B3LYP-D4/C-PCM predicts that the first intermediate in the aqueous cleavage of the Si-P bond of SiF3-PH2 (a cluster model of phosphorus-doped silicon) by HF2⁻ (3 further explicit waters, etchant at 1 mol/L, associative path; at this point: adduct) has a Si-P distance (bond to the leaving group) of 2.259 Å.